Computed values

| compound | symmetry | system | functional | remark | result |
|---|---|---|---|---|---|
| ScIr₂In | Fm3̄m | - | r2SCAN+SOC | doubtful: the average over energy may be far from the value at the Fermi level itself, and can even change the other way | electronic DOS in a window of about ±0.4 eV centered on the Fermi energy 0.295 states/eV per atom |
| TiRh₂Sn | I4/mmm | - | GGA-PBEsol | - | electronic DOS in a window of about ±0.4 eV centered on the Fermi energy 0.601 states/eV per atom |
| Nb2O2F3 | C2/c | Cl substituting for O, 1 in 8 | HSE | doubtful: a missing or small moment may come from starting with too little spin, or none | electronic DOS in a window of about ±0.4 eV centered on the Fermi energy 0.125 states/eV per atom |
| tetragonal yttrium disilicide | - | Mg_Si defect, substituted fraction x = 1/20 | GGA-PBEsol | - | electronic DOS in a window of about ±0.4 eV centered on the Fermi energy 0.417 states/eV per atom |
| Sr₂Au₃Sn₄Ge | C222 | Ag_Au defect (5-fold site), substituted fraction x = 1/9 | HISS | - | electronic DOS in a window of about ±0.4 eV centered on the Fermi energy 0.271 states/eV per atom |
| La₂PtAl₃ | R3̄m | V_Pt× defect, simulation box of 24 atoms | r²SCAN | - | electronic DOS in a window of about ±0.4 eV centered on the Fermi energy 0.536 states/eV per atom |
| Mg2LaInSi | I4mm | Zn substituting for Mg, 1 in 10 | r²SCAN | - | electronic DOS in a window of about ±0.4 eV centered on the Fermi energy 0.450 states/eV per atom |
| RhAg7 | Fm-3m | neutral Ag vacancy (next to 12 Ag), 32-atom cell | HISS | - | electronic DOS in a window of about ±0.4 eV centered on the Fermi energy 0.288 states/eV per atom |
| Ti3Hf2C2N3 | C2 | O substituting for C (next to 2 Hf and 4 Ti), 1 in 10 | r²SCAN | - | electronic DOS in a window of about ±0.4 eV centered on the Fermi energy 0.350 states/eV per atom |
| Sc₆NiZn₅ | Cmmm | - | r²SCAN | - | electronic DOS in a window of about ±0.4 eV centered on the Fermi energy 0.678 states/eV per atom |
| CrRhNi2 | P4/mmm | V substituting for Cr, 1 in 8 | r²SCAN | doubtful | electronic DOS in a window of about ±0.4 eV centered on the Fermi energy 1.025 states/eV per atom; electron spin polarization in an energy window around E_F 70.11 %; net spin magnetic moment per cell 9.615 Bohr magnetons; maximum site-projected spin moment 2.792 Bohr magnetons |
| TiPtSi | P6₃mc | Au_Pt defect, substituted fraction x = 1/12 | GGA-PBEsol | - | electronic DOS in a window of about ±0.4 eV centered on the Fermi energy 0.454 states/eV per atom |
| Ni3Ti-type TiPd₃ | - | - | r2SCAN+SOC | - | electronic DOS in a window of about ±0.4 eV centered on the Fermi energy 0.435 states/eV per atom |
| D019 MoIr₃ | - | Pt_Ir defect, substituted fraction x = 1/18 | r²SCAN | - | electronic DOS in a window of about ±0.4 eV centered on the Fermi energy 0.641 states/eV per atom |
| TiMo3S4Se4 | P3m1 | neutral Se vacancy (site 1 of 4), 36-atom cell | r2SCAN+D3(BJ) | - | electronic DOS in a window of about ±0.4 eV centered on the Fermi energy 0.184 states/eV per atom |
| Ti₂W₂N₃ | I4/mmm | Wᵢ× defect, simulation box of 35 atoms | r2SCAN+SOC | - | electronic DOS in a window of about ±0.4 eV centered on the Fermi energy 0.404 states/eV per atom |
| ordered CaAl₀.₅Ga₃.₅ | C222 | - | GGA-PBEsol | - | electronic DOS in a window of about ±0.4 eV centered on the Fermi energy 0.260 states/eV per atom; highest Gamma-point phonon wavenumber of the calculated cell 281.4 cm^-1; mixing energy relative to CaAl₄ and CaGa₄ in the I4/mmm structure -14.16 meV per atom |
| WMn₂ | P6₃/mmc | Mg_Mn defect (site 1 of 2), substituted fraction x = 1/24 | SOGGA | - | electronic DOS in a window of about ±0.4 eV centered on the Fermi energy 1.258 states/eV per atom |
| YRh₄Ga₆ | P6̄m2 | Co_Rh defect (10-fold site), substituted fraction x = 1/12 | GGA-PBEsol | - | electronic DOS in a window of about ±0.4 eV centered on the Fermi energy 0.406 states/eV per atom |
| Ta₃Nb₄C₂N₅ | P3m1 | Si_C defect (site 1 of 2), 25% Si substitution | mBEEF | - | electronic DOS in a window of about ±0.4 eV centered on the Fermi energy 0.365 states/eV per atom |
| Ta₂CrRu | Fm3̄m | Au_Ru defect, substituted fraction x = 1/8 | TM | - | electronic DOS in a window of about ±0.4 eV centered on the Fermi energy 0.469 states/eV per atom |
| TiMoCo₆ | P4/mmm | V_Ti× defect, simulation box of 32 atoms | GGA-PBEsol | - | electronic DOS in a window of about ±0.4 eV centered on the Fermi energy 1.269 states/eV per atom; electron spin polarization in an energy window around E_F -11.86 %; net spin magnetic moment per cell 4.439 Bohr magnetons; maximum site-projected spin moment 0.566 Bohr magnetons |
| TaW₃Se₆Te₂ | Pmm2 | - | OFR2 | - | electronic DOS in a window of about ±0.4 eV centered on the Fermi energy 0.255 states/eV per atom |
| TaWCr₂ | Fm3̄m | - | HSE | - | electronic DOS in a window of about ±0.4 eV centered on the Fermi energy 0.530 states/eV per atom |